Computed values

Task: estimate the MACE-MPA-0 (machine-learned potential) result for Nb10CuRh (C2/m) (remark: doubtful: the cell and its end members may not have kept one structure).
Answer: alloy formation enthalpy from the Cmmm parent compounds Nb₅Rh and Nb₅Cu -1.465 meV/atom